We ran HSE06 on the (100) facet of tetragonal LaRuPdSi2 (space group I-4m2) (6.2 Å slab) and found that its density of states within about 0.2 eV of the Fermi level is 0.460 states/eV per atom. We ran WC on orthorhombic TaNiB (space group Cmcm) and found that its density of states within about 0.2 eV of the Fermi level is 0.341 states/eV per atom. When the (110) surface of CaZn (space group Pm-3m) (15.3 Å film) is calculated with HSE06, the density of states within about 0.2 eV of the Fermi level is 0.632 states/eV per atom. We ran MS-PBEl on tetragonal AuAg2Sn (space group I-4m2) and found that its density of states within about 0.2 eV of the Fermi level is 0.212 states/eV per atom and its mean Fermi velocity is 10.47 10⁵ m/s. We ran HISS on the (110) surface of ScRuNiZn (space group F-43m) (4.3 Å film) and found that its density of states within about 0.2 eV of the Fermi level is 0.619 states/eV per atom. When the (100) surface of MgNiSn2 (space group Cmmm) (4.6 Å film) is calculated with HSE12s, the density of states within about 0.2 eV of the Fermi level is 0.476 states/eV per atom. We ran SOGGA on the (101) facet of tetragonal MgSc4Al5 (space group P4/mmm) (6.2 Å slab) and found that its density of states within about 0.2 eV of the Fermi level is 0.945 states/eV per atom. We ran r2SCAN on the (110) facet of tetragonal Sc5AuAl4 (space group P4/mmm) (9.5 Å slab) and found that its density of states within about 0.2 eV of the Fermi level is 0.695 states/eV per atom. We ran PBEsol on the (100) facet of tetragonal Ir2CoZn (space group I-4m2) (5.5 Å slab) and found that its density of states within about 0.2 eV of the Fermi level is 1.444 states/eV per atom, its spin polarisation near the Fermi level is -31.94 % and its largest spin moment on one atom is 1.462 μB. We ran BLYP on the (110) facet of cubic MgScRhZn (space group F-43m) (11.3 Å slab) and found that its density of states within about 0.2 eV of the Fermi level is 0.733 states/eV per atom. We ran r2SCAN+SOC on the (110) facet of cubic RhSn2 (space group Fm-3m) (11.2 Å slab) (remark: doubtful) and found that its density of states within about 0.2 eV of the Fermi level is 0.478 states/eV per atom. When the (101) facet of tetragonal Ti4CoPd (space group P4/mmm) (11.4 Å slab) is calculated with r2SCAN, the density of states within about 0.2 eV of the Fermi level is 0.816 states/eV per atom, the spin polarisation near the Fermi level is 10.58 % and the largest spin moment on one atom is 1.232 μB.